Calculated properties

- LaAuGa2 in R-3m: DFT-HSE06 heat of formation -0.72 eV atom⁻¹